## hydroxylated wurtzite ZnO(0001), with 5.6 bridging OH per nm², Hf atom (in C6H18HfN3; bonded to 3 N, and to 2 O of the surface) of the adsorbed product of the step O-H* + Hf(NMe2)4 → O-Hf(NMe2)3* + HNMe2, coverage 0.92 per nm²
HSE06 ΔSCF on r2SCAN+rVV10 geometries results
remark: not checked against measurements; the slab has an unscreened polarization field; the product may have lower forms; less sure for a transition metal in a compound
ΔBE(Hf 4f7/2) vs. Hf bound to 4 N in Hf(NMe2)4(g): -1.72 eV

## amorphous InGaZnO4 of low density (5.24 g/cm³), Ga atom (bonded to 4 O; 3.24 Å from the defect) at an O vacancy holding two H (charge 0; as two H on metals; the missing O was bonded to 1 In, 1 Ga and 1 Zn; nearest metals Ga at 1.7 Å, Zn at 1.8 Å, In at 2.7 Å, Zn at 2.8 Å and In at 3.5 Å)
r2SCAN results
remark: such values missed their lab check; a learned potential made the glass; the sign means little, as η is near 1
⁷¹Ga C_Q: -11.4 MHz
electric field gradient asymmetry parameter: 0.94